Compound & System & Functional & Remark & Enthalpy at 298 K relative to the separated reactants [kJ/mol] \\
\hline
an intermediate of the gas-phase ligand exchange ScCp2Cl + Al(CH3)3 → Sc(CH3)Cp2 + Al(CH3)2Cl & singlet, with both the old and the new bonds & PBE0-D3(BJ)//ωB97X-D3(BJ) & not checked against measurements & -113.3 \\
intermediate of the gas-phase oxidative addition Rh(EtCp) + H2S → RhH(EtCp)(SH) & triplet state, old and new bonds both present & PBE0-D3(BJ)//ωB97X-D3(BJ) & not checked against measurements & -102.5 \\
the product complex of the gas-phase ligand exchange Ti(N(CH3)2)4 + AlI3 → Ti(N(CH3)2)3I + Al(N(CH3)2)I2 & singlet & r2SCAN-D4//ωB97X-D3(BJ) & not checked against measurements & -201.5 \\
reactant adduct in the vapor-phase ligand-exchange step WH$_{2}$(O)F$_{2}$ + BH$_{3}$ → WH$_{3}$(O)F + BH$_{2}$F & singlet state & PW6B95-D3(BJ)//ωB97X-D3(BJ) & not checked against measurements & -101.4 \\
gas-phase adduct of Si(OCH$_{3}$)$_{2}$(OH)$_{2}$ with H$_{2}$O preceding protonolysis to Si(OCH$_{3}$)(OH)$_{3}$ and CH$_{3}$OH & singlet state & PBE0-D3(BJ)//ωB97X-D3(BJ) & not checked against measurements & -32.2 \\
an intermediate of the gas-phase ligand exchange Ti(N(CH3)2)2Cl2 + Al(CH3)3 → Ti(N(CH3)2)2(CH3)Cl + Al(CH3)2Cl & singlet, with both the old and the new bonds & r2SCAN-D4//ωB97X-D3(BJ) & not checked against measurements & -27.0 \\
intermediate of the gas-phase ligand exchange Rh(acac)(cod) + SiCl4 → Rh(cod)Cl + SiCl3OC(CH3)(CHC(CH3)(O)) & singlet, with both the old and the new bonds; acac: acetylacetonate, cod: 1,5-cyclooctadiene & PBE0-D3(BJ)//ωB97X-D3(BJ) & not checked against measurements & 24.2 \\
gas-phase adduct of PtF$_{6}$ with HI preceding protonolysis to PtF$_{5}$I and HF & triplet state & ωB97M-V//ωB97X-D3(BJ) & not checked against measurements; strong spin-orbit coupling is left out & -137.5 \\
reactant complex of the gas-phase ligand exchange MoO2(acac)2 + Al(CH3)2Cl → MoO2(acac)Cl + Al(acac)(CH3)2 & singlet; acac: acetylacetonate & ωB97M-V//ωB97X-D3(BJ) (ωB97X-V for some structures) & not checked against measurements & -128.8 \\
reactant complex of the gas-phase abstraction Si(CH3)3(N(CH3)2) + Br → Si(CH3)3(N(CH2)(CH3)) + HBr & multiplicity = 2 & PBE0-D3(BJ)//ωB97X-D3(BJ) & not checked against measurements & -79.6 \\
intermediate formed when Ta(CH$_{3}$)$_{2}$Cl$_{3}$ undergoes gas-phase ligand exchange with Al(CH$_{3}$)$_{3}$ to yield Ta(CH$_{3}$)$_{3}$Cl$_{2}$ and Al(CH$_{3}$)$_{2}$Cl & 2S+1 = 1, both reactant-side and product-side bonds present & PW6B95-D3(BJ)//ωB97X-D3(BJ) & not checked against measurements & -39.0 \\
reactant complex of the gas-phase abstraction WH2Cp2 + F → WHCp2 + HF & multiplicity = 2 & ωB97M-V//ωB97X-D3(BJ) & not checked against measurements; strong spin-orbit coupling is left out & -246.4 \\
the reactant complex of the gas-phase protolysis WH2Cp2 + H2O2 → WH(OOH)Cp2 + H2 & singlet & r2SCAN-D4//ωB97X-D3(BJ) & not checked against measurements & -35.0 \\
intermediate formed when WO(CH$_{3}$)$_{3}$F undergoes gas-phase ligand exchange with Al(CH$_{3}$)$_{3}$ to yield WO(CH$_{3}$)$_{4}$ and Al(CH$_{3}$)$_{2}$F & 2S+1 = 1, both reactant-side and product-side bonds present & r2SCAN-D4//ωB97X-D3(BJ) (ωB97X-V for some structures) & not checked against measurements & -80.2 \\
product complex for the gas-phase protonolysis reaction Pt(CH$_{2}$CHCH$_{2}$)$_{2}$ + HI → Pt(CH$_{2}$CHCH$_{2}$)I + CH$_{3}$CHCH$_{2}$ & singlet state & ωB97M-V//ωB97X-D3(BJ) & not checked against measurements & -153.6 \\
product complex of the gas-phase protolysis InCp + HBr → InBr + CpH & singlet state & PW6B95-D3(BJ)//ωB97X-D3(BJ) & not checked against measurements & -73.7 \\
intermediate formed when TiF$_{4}$ undergoes gas-phase ligand exchange with SnCl$_{4}$ to yield TiClF$_{3}$ and SnCl$_{3}$F & 2S+1 = 1, both reactant-side and product-side bonds present & PW6B95-D3(BJ)//ωB97X-D3(BJ) & not checked against measurements & 27.5 \\
the reactant complex of the gas-phase protolysis Hf(OH)Cl3 + H2O → Hf(OH)2Cl2 + HCl & singlet & PBE0-D3(BJ)//ωB97X-D3(BJ) & not checked against measurements & -61.4 \\
reactant complex of the gas-phase silylation MoO2(acac)2 + SiHCl3 → MoO2(SiCl3)(acac) + Hacac & singlet; Hacac: acetylacetone (enol), acac: acetylacetonate & PBE0-D3(BJ)//ωB97X-D3(BJ) & not checked against measurements & -27.2 \\
the product complex of the gas-phase reaction Hf(MeCp)2(CH3)2 + SiH(NH2)3 → HfH(MeCp)(CH3)2 + Si(NH2)3(cyclo[C(CH3)CHCHCHCH]) & singlet; second reactant: a molecular model of a hydride on nitride; surface modeled: silicon nitride & PW6B95-D3(BJ)//ωB97X-D3(BJ) & not checked against measurements & 99.4 \\
intermediate of the gas-phase oxidative addition Pt(acac)2 + CH4 → PtH(acac)2(CH3) & singlet, with both the old and the new bonds; acac: acetylacetonate & ωB97M-V//ωB97X-D3(BJ) & not checked against measurements & 147.1 \\
reactant complex of the gas-phase oxidative addition Cu(hfac) + NH3 → CuH(hfac)(NH2) & singlet; hfac: hexafluoroacetylacetonate & PW6B95-D3(BJ)//ωB97X-D3(BJ) & not checked against measurements & -126.2 \\
reactant complex of the gas-phase abstraction Ru(Me-amd)2(CO)2 + CH3 → Ru(CH3NC(CH3)NCH2)(Me-amd)(CO)2 + CH4 & doublet; Me-amd: N,N'-dimethylacetamidinate & PBE0-D3(BJ)//ωB97X-D3(BJ) & not checked against measurements & -5.3 \\
intermediate along the protonolysis pathway MoOCl$_{3}$(g) + N$_{2}$H$_{4}$(g) → MoO(NH$_{2}$NH)Cl$_{2}$(g) + HCl(g) & doublet, whose only reacting bonds are the old H-N and the new Mo-N, off the path & r2SCAN-D4//ωB97X-D3(BJ) & not checked against measurements & -44.6 \\
product complex of the gas-phase abstraction Ru(EtCp)2 + F → Ru(cyclo[C(CH2CH2)CHCHCHCH])(EtCp) + HF & multiplicity = 2 & r2SCAN-D4//ωB97X-D3(BJ) & not checked against measurements & -189.0 \\
the reactant complex of the gas-phase protolysis BBr2OH + H2O → BBr(OH)2 + HBr & singlet & PW6B95-D3(BJ)//ωB97X-D3(BJ) & not checked against measurements & -32.3 \\
pre-reactive complex for the protonolysis reaction RuClF₄ + HCl → RuCl₂F₃ + HF in the gas phase & quartet spin state & ωB97M-V//ωB97X-D3(BJ) & not checked against measurements & -52.3 \\
reactant complex of the gas-phase reaction Mo(MeCp)(CO)(NO) + SiH(OSiH3)3 → MoH(Si(OSiH3)3)(MeCp)(CO)(NO) & singlet; second reactant: a molecular model of a hydride; surface modeled: silica & PBE0-D3(BJ)//ωB97X-D3(BJ) & not checked against measurements & -169.3 \\
reactant complex of the gas-phase abstraction Ir(acac)3 + OH → Ir(CH3C(O)CHC(CH2)O)(acac)2 + H2O & doublet; acac: acetylacetonate & PW6B95-D3(BJ)//ωB97X-D3(BJ) & not checked against measurements & -44.5 \\
intermediate of the gas-phase silylation Ni(CH2CHCH2)Cp + Si2Cl6 → Ni(SiCl3)Cp + SiCl3CH2CHCH2 & singlet state, reacting bonds present: old Ni–C and new Ni–Si only & ωB97M-V//ωB97X-D3(BJ) & not checked against measurements & -26.9 \\
product complex of the gas-phase ligand exchange Ir(cod)Cp + Al(CH3)3 → Ir(CH3)(cod) + Al(CH3)2Cp & singlet; cod: 1,5-cyclooctadiene & PBE0-D3(BJ)//ωB97X-D3(BJ) & not checked against measurements & 3.8 \\
reactant adduct in the vapor-phase ligand-exchange step WH(O)F$_{3}$ + AlH$_{3}$ → WH$_{2}$(O)F$_{2}$ + AlH$_{2}$F & singlet state & ωB97M-V//ωB97X-D3(BJ) & not checked against measurements & -103.5 \\